First-principles data

Ru$_4$Rh$_2$CoNiAl$_8$ in Cmmm, orthorhombic was studied in PW91 (remark: doubtful: it includes the strain energy of another functional's geometry), where its enthalpy of mixing ΔH$_{mix}$ from the Cmmm end members Ru$_2$RhNiAl$_4$ and Ru$_2$RhCoAl$_4$ equals 0.911 meV atom⁻¹.